crystal; system; theory; remark; initial-state O 1s binding-energy shift (relative to its element's mean in the defect-free film) [eV]; initial-state O 1s binding-energy shift (relative to the same atom without the defect) [eV]
InGaZnO4 (amorphous); "O atom (bonded to 1 In and 2 Ga; to 1 In, 2 Ga and 1 Zn without the defect; 2.53 Å from the defect) at an O vacancy holding one H (charge +1; as H on metal; the missing O was bonded to 1 In, 1 Ga and 1 Zn; nearest metals Zn at 1.9 Å, Ga at 2.0 Å, In at 2.2 Å, Ga at 2.6 Å and Ga at 2.9 Å)"; DFT (r2SCAN); "not checked against measurements; a learned potential made the glass; without the cell's charged background, about 0.2 eV higher per unit of positive charge; with the core hole its sign may differ"; -0.01; 0.17